First-principles data

Calculations on WMo₃Ru₄ (P6̄m2, hexagonal) with PBEsol yield a V/N of 14.4 Å3/atom.
With BLYP, we obtain for the (110) face of LaZnAl (C2/m, monoclinic) (11.8 Å film) (remark: doubtful: it includes the strain energy of another functional's geometry) a surface energy γ of 1.07 J/m².
With r2SCAN, we obtain for the (101̄0) face of Ba₂NiF₆ (P3̄m1, trigonal) (9.9 Å film) a largest single-site spin moment (m_max) of 1.740 Bohr magnetons.
Calculations on the (110) face of ScZr₃Cu₄ (P4/mmm, tetragonal) (9.1 Å film) with PBEsol yield a work function Φ of 3.67 eV.
Calculations on a neutral Cs vacancy in CsNa2SbSe4 (I-42m) (32-atom cell, from the pure elements) with PBEsol yield an E_f of 3.94 eV.
Calculations on a fluorine substitutional on chlorine (F_Cl) in KLiPdCl₆ (P312, trigonal) (1 in 36) with HSE06 yield a lattice constant a of 6.370 Å, a unit-cell parameter c of 6.936 Å, a mean dopant-site bond length (CN = 2) of 1.964 Å and a ΔV_atom/V_atom of -1.230 %.
Calculations on a hafnium substitutional on titanium (Hf_Ti) in Ti₃Zn₃N (Fd3̄m, cubic) (1 in 12) with GAM (remark: doubtful: it includes the strain energy of another functional's geometry) yield an energy of substitution of 0.00 eV.
Calculations on the (001) face of BaCu₂HfSe₄ (I222, orthorhombic) (4.2 Å film) with HSE06 yield a conduction band minimum below the vacuum level of 2.79 eV.
Calculations on Mg₄Y₃Cu₂ (C2/m, monoclinic) with PET-OMAD-S (machine-learned potential) yield a min. optical phonon freq. at Γ (imag. as negative) of 62.60 cm⁻¹.
With optB88-vdW, we obtain for the neutral yttrium vacancy (V_Y) in YAuSi (P6₃mc, hexagonal) (24-atom cell) a D(E) averaged from about 0.4 eV below to about 0.4 eV above EF of 0.455 states/eV per atom.
With r2SCAN+D3(BJ), we obtain for the (100) face of TaAsO₅ (P4/n, tetragonal) (13.3 Å film) a conduction band minimum below the vacuum level of 5.07 eV.
With r2SCAN, we obtain for a nickel substitutional on vanadium (Ni_V) in VCo₃ (Pm3̄m, cubic) (1 in 8) (remark: doubtful) an energy of substitution of -0.77 eV.
Calculations on an antimony substitutional on cadmium (Sb_Cd) in Na₆CdGe₂ (C2/m, monoclinic) (1 in 4) with r2SCAN yield an energy of substitution of 0.07 eV.
Calculations on the (110) face of PdNiCu (I4mm, tetragonal) (5.6 Å film) with PBEsol yield a net spin moment of 0.29 μB/atom.
Calculations on the (010) face of double perovskite La₂ZnIrO₆ (8.6 Å film) with HSE06 yield a surface energy γ of 1.28 J/m².
With PBEsol, we obtain for the (110) face of Sr₂ZnPAs (Cmc2₁, orthorhombic) (8.2 Å film) a conduction band minimum below the vacuum level of 1.97 eV.
Calculations on the (001) face of MnCoPt₂Ni₂ (P2/m, monoclinic) (12.7 Å film) with HSE06 yield a work function Φ of 4.59 eV.
With rev-vdW-DF2, we obtain for Ti₃Bi (C2, monoclinic) a D(E) averaged from about 0.4 eV below to about 0.4 eV above EF of 1.127 states/eV per atom.
Calculations on the (100) face of V₅Al₂ (C2/m, monoclinic) (9.1 Å film) with LDA yield a work function Φ of 4.13 eV.
Calculations on a palladium substitutional on aluminum (Pd_Al) in aluminum diboride (P6/mmm, hexagonal) (1 in 24) with HISS yield a D(E) averaged from about 0.4 eV below to about 0.4 eV above EF of 0.110 states/eV per atom.
With PBEsol, we obtain for a slab model of the (010) surface of CdNiF₄ (about 10 Å thick ({110} on the underlying tetragonal axes), with Br for the outermost F) a work function Φ of 5.21 eV.
With r2SCAN, we obtain for MnRu₅Al₄ (P4/mmm, tetragonal) a net spin moment of 0.21 μB/atom.
With rev-vdW-DF2, we obtain for the (100) face of Sc₂Pd₂Sn (P4/mbm, tetragonal) (7.5 Å film) a D(E) averaged from about 0.2 eV below to about 0.2 eV above EF of 0.618 states/eV per atom.
Calculations on a sheet of MnSnSe4 (P2/m) (2 layers) with LDA yield a work function Φ of 5.88 eV.